Simulation summary

Compound & Symmetry & System & Functional & Remark & Result \\
\hline
simple cubic tin & - & - & r²SCAN+rVV10 & doubtful & density of electronic states g(E) within roughly 0.2 eV on either side of the Fermi level 0.537 states/eV per atom; mean magnitude of the group velocity on the Fermi surface 13.65 10⁵ m/s \\
Te$_3$MoO$_{12}$ & R-3 & +1% biaxial strain parallel to (0001), zero out-of-plane strain & optB88-vdW & - & CBM effective mass 0.60 m0 \\
CsSe2O6 & Fd-3m & - & r²SCAN+D4 & - & K$_0$ 136 GPa \\
IrPtAl$_2$ & P4/mmm & +3% biaxial strain parallel to (001), zero out-of-plane strain & revTPSS & - & density of electronic states g(E) within roughly 0.2 eV on either side of the Fermi level 0.272 states/eV per atom; mean magnitude of the group velocity on the Fermi surface 7.693 10⁵ m/s \\